DFT results

Compound & Symmetry & System & Theory & Result \\
\hline
Hg4Ge23 & Pm-3n & - & r2SCAN+rVV10 & bulk modulus 68 GPa \\
V2O5 & P4_2/mbc & - & r2SCAN+U & net moment 0.0 μB per atom \\
Ge3SiO8 & Cmmm & - & r²SCAN & energy of formation -2.1 eV per atom \\
NaSr3O3F & I-43m & - & GGA-PBEsol & bulk modulus 67 GPa \\
NaCuAl2S4 & Pc & - & r2SCAN, averaged at 300 K, over all directions & mean hole mass 7.15 mₑ \\
In3GaN4 & Cm & - & r2SCAN+rVV10 & shear modulus 64 GPa; Young's modulus 169 GPa \\
Rh3Ge2 & P-3m1 & (0001)-oriented surface & r²SCAN & adsorption energy of whole CH4 in r2SCAN -0.11 eV \\
HfGa2Al & P-3m1 & - & r²SCAN & energy of formation -0.4 eV per atom \\
Zn4Re2Te5O26 & P-3 & - & HSE & calculated least direct gap 2.60 eV; calculated band gap with spin-orbit coupling 2.60 eV \\
NaSrCaSiO4F & Ima2 & - & HSE & calculated least direct gap 7.00 eV \\
Ra7Ba25O32 & Pm-3m & - & DFT-LDA & shear modulus 38 GPa; Young's modulus 99 GPa \\
Os5As4S6 & P21/c & - & r²SCAN & bulk modulus 178 GPa \\